[DFT-r2SCAN] Mn₃Al₅ [I4̄2d, no. 122]: shear modulus μ = 81 GPa, Young modulus = 189 GPa
[r²SCAN+rVV10] NiTeSe₅ [P1̄, no. 2]: net spin moment = 0.00 μB per atom
[r²SCAN+rVV10] SnTeS4 [P2/m]: enthalpy of formation = -0.20 eV atom⁻¹
[DFT-r2SCAN] Li₄AsN₃ [Ibca, no. 73]: enthalpy of formation = -0.54 eV atom⁻¹
[DFT-r2SCAN] W₃Co₅B₂ [Cmmm, no. 65] (remark: the magnetic order is undecided): net spin moment = 0.00 μB per atom
[DFT-r2SCAN] MgBeWMoN₄ [R3m, no. 160]: net spin moment = 0.00 μB per atom
[DFT-r2SCAN] IrAg [P3̄m1, no. 164]: mean atomic volume = 15.5 Å³/atom
[r²SCAN+U] BaYNiO₄ [P2₁2₁2₁, no. 19]: mean atomic volume = 13.4 Å³/atom
[r²SCAN+rVV10] Mn4Rh3Pt [I4/mmm]: ρ = 10.88 g/cc, ΔE vs. competing phases = 12 meV per atom, cohesive energy (E_coh) = 5.16 eV atom⁻¹, density of states at the Fermi level = 1.02 per eV per atom
[r²SCAN+rVV10] BaHgSnTe4 [Fdd2], (131) surface: surface energy σ = 0.38 J m⁻²
[r²SCAN+rVV10] P3O7 [Pnma], (100) surface: VBM depth below vacuum = 9.39 eV
[r²SCAN+U+rVV10] BiNi₃O₆ [R3̄m, no. 166]: enthalpy of formation = -0.85 eV atom⁻¹
[DFT-r2SCAN] TiPd₃Si₃ [Cmcm, no. 63]: ρ = 7.40 g/cc, ΔE vs. competing phases = 50 meV per atom, cohesive energy (E_coh) = 5.05 eV atom⁻¹, density of states at the Fermi level = 0.29 per eV per atom
[r²SCAN+rVV10] CoPt2Te4 [Fd-3m]: calculated VBM–CBM gap = 0.00 eV
[r²SCAN+rVV10] B₁₄Se₅ [Cmcm, no. 63]: mean atomic volume = 12.9 Å³/atom
[r²SCAN+U] TiO [R-3]: net spin moment = 0.00 μB per atom
[r²SCANh] alpha-copper pyrovanadate: net spin moment = 0.00 μB per atom
[r²SCAN+rVV10] KTlBr4 [I41/a]: mean atomic volume = 34.8 Å³/atom
[DFT-r2SCAN] YTiRuO₆ [P3̄1c, no. 163]: enthalpy of formation = -2.64 eV atom⁻¹
[DFT-r2SCAN] Ni₂Pd₃(100) [P4/nmm, no. 129]: E_vac − EF = 4.50 eV
[DFT-r2SCAN] Y₃NiHfN₅ [C2/m, no. 12]: enthalpy of formation = -1.59 eV atom⁻¹
[DFT-r2SCAN] TaW₇ [P4/mmm, no. 123]: mean atomic volume = 16.1 Å³/atom
[r²SCAN+rVV10] ScGeSeF₅ [Imma, no. 74]: mean atomic volume = 19.9 Å³/atom
[DFT-r2SCAN] K₂TaNb₃O₁₁ [P1, no. 1]: ρ = 5.54 g/cc, ΔE vs. competing phases = 30 meV per atom
[DFT-r2SCAN] TiRuO₄ [P2/c, no. 13]: maximum local magnetic moment = 1.05 μB, μ_0M_s = 0.00 T, energy gain of the FM state over the most stable alternative spin configuration = -17 meV per magnetic atom
[r²SCAN+rVV10] La₂PdS₅ [P2₁, no. 4]: ρ = 5.22 g/cc, cohesive energy (E_coh) = 5.23 eV atom⁻¹
[isotropic Eliashberg theory in r²SCAN] Hf₂TiNbGa₂ [P4̄m2, no. 115]: isotropic Eliashberg Tc (r2SCAN) = 1.5 K
[DFT-r2SCAN] Co2Al3Si [P4/nmm]: bulk modulus B = 141 GPa
[r²SCAN+U] Li₁₁Cr₃Ti₄O₁₈ [C2/m, no. 12]: mean atomic volume = 8.8 Å³/atom
[DFT-HSE06] B₈O₃S₆ [P321, no. 150]: calculated VBM–CBM gap = 3.90 eV
[r²SCAN+DMFT at 600 K with U = 2 eV, J = 0.7 eV and a fixed double counting] Li15PdTe8 [F-43m], u: 2.0, j: 0.7, double counting: fixed, bands: r2scan, kelvin: 600: magnetic-ion contribution to the states at the poorer edge of the DMFT gap (0 if there is no gap or a wide band sets it) = 0.00 %
[r²SCAN+U] CoFeIn₂GaO₇ [P6₃mc, no. 186]: calculated VBM–CBM gap = 1.40 eV